Computed values

| crystal | symmetry | method | closest interatomic contact involving tin [Å] |
|---|---|---|---|
| Ge3Sn4 | C2/m | r²SCAN | 2.824 |
| SnZnN2 | P21/c | r2SCAN+D3(BJ) | 2.034 |